r2SCAN+SOC run on Pd3Hf5 in P4/mmm, tetragonal, (110) surface, 6.9 Å thick film finished: density of electronic states g(E) within roughly 0.2 eV on either side of the Fermi level = 1.064 states/eV per atom